Calculated properties

Formula & System & Theory & Remark & log10 of the ratio of the uptake rate on Ru(0001) to that on SiO2 at 150 °C \\
\hline
clean Ru(0001) surface versus an a-SiO2 surface with 4.1 OH groups per nm² & initial uptake of tricarbonyl(trimethylenemethane)ruthenium after the inhibitor 2,2,6,6-tetramethyl-3,5-heptanedione (enol) (100 Pa; a full layer wherever it stays), precursor partial pressure 10 Pa & transition-state theory on rev-vdW-DF2//r2SCAN+rVV10 (no better than guessing on published processes) & this method missed its lab check on sticking probabilities; first steps on ideal surfaces, not a film's selectivity; one patch of a glass that a learned potential made; the reference surface relaxed to a lower form; the slab has a lower form; this approach missed its lab check on selectivity; uptake on Ru(0001) is rough; uptake on SiO2 is rough & -15.6 \\